[HSE06, of the electrons alone, at long wavelengths] LaB3O6 (space group R3): n = 1.863, birefringence = 0.006 [measured: LaB3O6 (phase not stated): refractive index 1.791 (at 589 nm, greatest principal value)]
[HSE06, of the electrons alone, at long wavelengths] YRb3Cl6 (space group R-3c): n = 1.506, birefringence = 0.034